Simulation summary

Formula & Symmetry & Case & Method & Remark & Formation energy with the Fermi level at midgap [eV] \\
\hline
YSbSe3 & P21/m & Y vacancy, in the growth that favours it most & r2SCAN+rVV10 with HSE06 band edges & further charges may be stable & 0.53 \\
magnesium antimonide & P$\bar{3}$m1, trigonal & Zn$_{\mathrm{Mg}}$ defect, defect at 2d (1/3, 2/3, 0.37), optimal synthesis conditions for its formation & r2SCAN+rVV10 with HSE06 band edges & - & 0.00 \\
scandium fluoride & Pm$\bar{3}$m, cubic & Sc$_{\mathrm{i}}$ defect, under the most favorable growth conditions for the defect & r2SCAN with HSE06 band edges & - & -5.53 \\
rhodium diarsenide & P2$_1$/c, monoclinic & Sn$_{\mathrm{As}}$ defect, site 4e, (x, y, z) = (0.34, 0.63, 0.13), μ limit with the lowest defect E$_{form}$ & r2SCAN with HSE06 band edges & - & 0.47 \\
AgMg$_2$InTe$_4$ & I$\bar{4}$2m, tetragonal & V$_{\mathrm{Mg}}$ defect, under the most favorable growth conditions for the defect & r2SCAN+rVV10 with HSE06 band edges & further charges may be stable & 1.21 \\
tetragonal yttrium oxyfluoride & - & H$_{\mathrm{i}}$ defect, under the most favorable growth conditions for the defect & r2SCAN with HSE06 band edges & - & 2.10 \\
MgMo$_3$S$_4$ & P$\bar{1}$, triclinic & Br$_{\mathrm{S}}$ defect, 2i site, fractional coordinates 0.21, 0.67, 0.2, growth regime where this defect forms most readily & r2SCAN with HSE06 band edges & - & 1.51 \\
IrSbTe & P2$_1$3, cubic & Se$_{\mathrm{Te}}$ defect, under the most favorable growth conditions for the defect & r2SCAN with HSE06 band edges & - & 0.17 \\
calcium indium sulfide & Cccm, orthorhombic & In$_{\mathrm{Ca}}$ defect, under the most favorable growth conditions for the defect & r2SCAN with HSE06 band edges & - & 1.15 \\
B-tantala & - & H$_{\mathrm{O}}$ defect, Wyckoff site 8f, x = 0.11, y = 0.45, z = 0.97, optimal growth conditions for forming this defect & r2SCAN with HSE06 band edges & further charges may be stable & -0.24 \\
C$_9$H$_5$N$_3$ & P2$_1$/c, monoclinic & O$_{\mathrm{N}}$ defect, 4e site (0.27, 0.08, 0.11), in equilibrium with the decomposition products of the host & r2SCAN+rVV10 with HSE06 band edges & further charges may be stable & 1.66 \\
MgCdSi2P4 & I-4 & O on P's site, in the growth that favours it most & r2SCAN with HSE06 band edges & - & 2.34 \\